DFT results

When a loss peak (mostly the O-H stretch of OH bonded to Hf and Si) in the infrared difference spectrum (after less before, reacting groups only, field normal to the surface, 20 cm-1 line width) of the step Hf-O-H* + Ti(OMe)4 → Hf-O-Ti(OMe)3* + MeOH (earlier: HfCl4 binds at O-H and loses Cl as HCl, then H2O replaces the grafted group's Cl with OH, releasing HCl (three times)) on α-cristobalite SiO2(101) surface with 4.9 single silanol groups per nm² (simulation cell of 1.6 nm²) is calculated with r2SCAN+rVV10 (remark: such values missed their lab check in r2SCAN+rVV10; the product may have lower forms), the harm. freq. is 3693 1/cm.